First-principles data

formula & symmetry & case & functional & remark & result \\
\hline
gas-phase dissociative ionization e⁻ + Hf(NMe2)2 → Hf(NMe2) + NMe2⁺ + 2 e⁻ & - & - & ωB97M-V//ωB97X-D3(BJ) & not checked against measurements; a ground state's spin is unsure; the ion is taken intact, though it has a lower isomer & thermochemical threshold energy at 0 K 12.71 eV \\
beta-Si3N4 & - & substitutional Ti impurity at the Si site (TiSi) & DD-RSH-CAM & less sure for a partly filled d or f shell; a charge may not be stable; the carriers may be the host's own; this method missed its lab check & transition level above valence band (-2/-3) 6.79 eV; transition level below conduction band (-2/-3) 0.09 eV \\
a-InGaZnO4 cooled at a rate of 270 × 10¹² K/s & - & Zn atom (bonded to 3 O; to 4 O without the defect; 2.72 Å from the defect) at interstitial H (charge -1; as a hydroxyl; nearest metals Ga at 2.4 Å, In at 2.5 Å, Zn at 2.6 Å, In at 2.7 Å and Zn at 2.7 Å) & r²SCAN & not checked against measurements; a learned potential made the glass; it may ionize in a larger cell; metals trap two of the electrons, and in HSE06 such forms are almost never as stable as charge +1; includes a lasting rearrangement of the glass; without the cell's charged background, about 0.2 eV higher per unit of positive charge; with the core hole its sign may differ & initial-state Zn 1s binding-energy shift (relative to its element's mean in the defect-free film) 0.66 eV; initial-state Zn 1s binding-energy shift (relative to the same atom without the defect) 0.65 eV \\
HCOO(ads) on Cl-precovered Mo(110) with an Cl areal density of 5.3 × 10^14 cm⁻² & - & slab area 1.12 × 10⁻¹⁴ cm² per cell & rev-vdW-DF2 & the layer rearranges into a higher form than its reference, and a lower one may exist & net Bader charge on the adsorbate -0.68 e; work function change on adsorption -0.21 eV; highest harmonic wavenumber of the adsorbate 2984 cm-1 \\
GaN & P63mc & slip by 1/3[-12-10] on (10-10), between atomic planes 1.86 Å apart, under 3% tensile strain along the plane's normal, counting the work against that constant stress & HSE06 on r²SCAN geometries & not checked against measurements & unstable stacking fault energy (relaxed only along the normal) 2386 mJ/m² \\
clean (111) surface of bixbyite Y2O3 & - & reaction Y* + Htfac(g) → Y(tfac)* + H* (on O) (tfac = trifluoroacetylacetonate) at a top Y atom (originally bonded to 5 O), periodic surface cell, 1.94 nm² in area & rev-vdW-DF2//r²SCAN+rVV10 & not checked against measurements; a state may be metastable & reaction energy of the ligand's uptake -2.95 eV \\
Sb replacing Si at the (111) twin boundary in NiSi with the MnP structure & - & one solute per 1.14 nm² of boundary area & r²SCAN & not checked against measurements; the cut leaves faces that lie above the crystal's plain ones & Rice-Wang change in the work of separation per solute atom (negative if embrittling) (solute at its most stable site on either fracture surface) -1.87 eV; change in the work of separation per area (solute at its most stable site on either fracture surface) -0.26 J/m²; free-surface segregation energy from a substitutional site in bulk NiSi (negative if bound) (solute at its most stable site on either fracture surface) -2.39 eV \\
gaseous PtBr3 & - & - & PBE0-D3(BJ) & - & shortest Pt-Br distance (centre to ligand) 2.291 Å; longest Pt-Br distance (centre to ligand) 2.322 Å; intrinsic atomic orbital charge on the central Pt 0.62 e; Bader charge on the central Pt 0.51 e \\